Computed values

PBEsol run on trigonal InGaAl2Sb4 (indium gallium aluminum antimonide) in P3m1, (0001) in-plane biaxial strain of -2% finished: energy difference ΔE with respect to the unstrained lattice = 8.534 meV atom⁻¹, mean biaxial stress (tension positive) = -2.313 GPa
PBE run on trigonal C5GeSi6 in P31m, (0001) in-plane biaxial strain of -1% finished: cell parameter a = 5.541 Å, c-axis length = 5.326 Å, density = 3.532 g/cm3, ⟨d_NN⟩ = 1.941 Å, shortest bond length from Ge to its first coordination sphere = 2.261 Å, maximum first-shell bond length around germanium = 2.290 Å